compound, space group, system, functional, isotropic ¹³C hyperfine coupling constant [MHz], ¹³C anisotropic hyperfine parameter b (A∥ = a + 2b) [MHz], Voronoi spin population of the atom [electrons]
4H-SiC, P63mc, "O on C's site next to a vacancy of C, 4H polytype, charge -1, spin 1/2, on the hexagonal site of C and the quasi-cubic site of C, about Cs symmetry, nucleus: C with 4 Si at 1.88 to 1.97 Å, 4.01 Å from the atom with the most spin, mean of 2 alike", DD-PBE0 on HSE06 geometries, 36.3, 2.48, 0.036
C, Fd-3m, "Cu on C's site, charge 0, spin 3/2, about Td symmetry, nucleus: C with 4 C at 1.53 to 1.54 Å, 5.05 Å from the atom with the most spin, mean of 12 alike", DD-PBE0 on HSE06 geometries, 1.48, 0.42, 0.007
diamond cubic silicon, Fd-3m, "carbon on a lattice site complexed with zinc on a lattice site, charge 0, spin 1, about C3v symmetry, nucleus: C with 3 Si at 1.95 Å and 1 Zn at 2.08 Å, part of the defect, 4.04 Å from the atom with the most spin", DD-PBE0 on HSE06 geometries, -2.70, -0.71, 0.016